| Crystal | Case | Theory | Remark | Result |
|---|---|---|---|---|
| O-vacancy–2H complex near the interface of an orthorhombic Hf0.5Zr0.5O2(100) layer on amorphous SiO2 | 0.6 angstroms inside the SiO2 (amorphous) from interface 1 | HSE06 | one site in one model; the passivant doesn't stay bonded at the defect; includes a wider rearrangement of the stack; this method missed its lab check | transition level above valence band of orthorhombic Hf0.5Zr0.5O2 (+4/+2) 3.13 eV |
| an O vacancy with added 2 F near the interface of orthorhombic Hf0.5Zr0.5O2(100) on amorphous Al2O3 | 0.7 Å into the amorphous Al2O3 from interface 1 | HISS | one site in one model; a metastable level in HSE06; involves a charge at which the stack's own anions bond to each other; the same calculation in HSE06 missed its lab check | transition level above valence band of orthorhombic Hf0.5Zr0.5O2 (+2/+1) 2.32 eV |